formula	space group	system	method	calculated energy gap [eV]	experiment
Sn2TiS5Se	P3m1	-	GLLB-SC	0.6	-
B4 MgO	-	-	PBE0@PBE	5.8	MgO (Fm-3m): band gap = 7.6 eV
B2 AlPd	Pm-3m	-1.6% uniaxial strain along [110]	GGA-PBEsol	0.0	-
Al<sub>6</sub>NP<sub>2</sub>As<sub>3</sub>	P3m1, No. 156	-	GGA-PBEsol	0.2	-
HgGeAsBi	R3m, No. 160	-	rSCAN	0.0	-
CdI2-type MgBr<sub>2</sub>	-	-	GW (G0W0 from PBE)	6.6	band gap = 8.2 eV
GeSiO4	P21/c	-	revPBE	3.1	-
SbBN2	R3m	-0.8% biaxial strain in the (0001) plane	GGA-PBEsol	0.0	-
AlGaZnO<sub>4</sub>	Imma, No. 74	-	GLLB-SC	5.6	-
WMoO6	Cmcm	-	GGA-PBE	0.3	-
SnSi<sub>2</sub>Ge<sub>3</sub>	Cm, No. 8	atomic ordering with Imm2 symmetry	B3LYP	1.2	-
PbCdSTe	P4/mmm	-	GGA-PBEsol	0.0	-